| compound | symmetry | case | method | work function [eV] |
|---|---|---|---|---|
| ScNb2VB4 | Amm2 | (010) surface, 8.3 Å film | r²SCAN | 3.8 |